Calculated properties

In2SiGeO7 (Imma) was studied in MACE-MPA-0 (machine-learned potential), where its V/N equals 10.4 Å^3/atom.
AlZrZnSn (Pmmm) was studied in GGA-PBEsol, where its average DOS within approximately ±0.2 eV of the Fermi level equals 0.455 states/eV per atom, its average electron speed at the Fermi level equals 5.913 10⁵ m/s, its Voigt–Reuss–Hill shear modulus equals 47.10 GPa, its isotropic Young's modulus in the Voigt–Reuss–Hill (VRH) scheme equals 121.9 GPa, its Drude plasma energy ħω_p averaged over directions equals 6.023 eV and its mean ρ_0 × λ over crystal directions equals 10.95 10⁻¹⁶ Ω m².
Within HSE, Hf3C2 (P-3m1) is found to have a lowest Γ-point phonon frequency excluding acoustic modes (imaginary reported as negative) of 93.15 cm⁻¹.
Within r²SCAN+rVV10, Ca2Pt2CoNiP4 (C222) (remark: doubtful: it includes the strain energy of another functional's geometry) is found to have an E_f of -0.86 eV atom⁻¹.
Within r²SCAN, KNa2Au3SbP (R3m) (biaxially strained by -1.6% in the (0001) plane) is found to have a lowest Γ-point phonon frequency excluding acoustic modes (imaginary reported as negative) of 34.21 cm⁻¹.
Zr2TaC2N (I4/mmm) was studied in GGA-PBEsol, where its basal-plane ρλ equals 10.29 10⁻¹⁶ Ω m², its ρλ along the c-axis equals 10.84 10⁻¹⁶ Ω m², its VRH Poisson's ratio equals 0.218, its polycrystalline longitudinal sound velocity equals 7.496 km/s, its transverse wave speed c_T in a polycrystalline solid equals 4.502 km/s and its θ_D from elastic constants equals 650.1 K.
Within MS-PBEl, HfNi2Si2 (I4/mmm) is found to have an average DOS within approximately ±0.2 eV of the Fermi level of 0.501 states/eV per atom.
ordered WTa0.5Nb0.5C2 (Pmmm) (at the lattice parameters of Ti2TaNbC4) was studied in GGA-PBEsol, where its average DOS within approximately ±0.2 eV of the Fermi level equals 0.401 states/eV per atom.
scandium digermanide (Cmcm) (+3.6% [001] uniaxial strain, lateral dimensions fixed) was studied in GGA-PBEsol (remark: without LO-TO splitting), where its top zone-centre optical mode equals 260 cm⁻¹.
Within Tersoff (force field), silicon carbide (I2_12_12_1) (biaxially strained by +1% in the (001) plane) (remark: doubtful: it relaxed to a cell whose proportions differ from the given one's by over 8%) is found to have a strain energy of 2.397 meV atom⁻¹ and a mean in-plane stress (negative in compression) of 3.398 GPa.
Within HSE, Hf2CrN (R-3m) (remark: without LO-TO splitting) is found to have a top zone-centre optical mode of 526 cm⁻¹.
Rb2GeSeTe (P21/m) was studied in vdW-DF-cx (remark: doubtful: it includes the strain energy of another functional's geometry), where its E_f equals -0.85 eV atom⁻¹.